Calculated properties

compound & space group & case & method & result \\
\hline
GaPtMg & Pnma & - & r2SCAN, for the best-conducting or the mean polarisation & lowest plasmon energy ħω_p (highest-conductivity or averaged polarization) 17.12 eV \\
Ga4Ni3Na8 & P-3m1 & - & r2SCAN+rVV10, for the best-conducting or the mean polarisation & lowest plasmon energy ħω_p (highest-conductivity or averaged polarization) 10.00 eV \\
AlNa2O2 & R-3m & wavelength: 633, thickness: 10 & PBEsol, for the best-conducting or the mean polarisation & lowest plasmon energy ħω_p (highest-conductivity or averaged polarization) 2.70 eV; threshold energy for interband transitions to give ε″ = 1 (most conductive or averaged polarisation) 7.23 eV \\
Li2Mg2In & R-3m & - & r2SCAN, for the best-conducting or the mean polarisation & lowest plasmon energy ħω_p (highest-conductivity or averaged polarization) 11.10 eV \\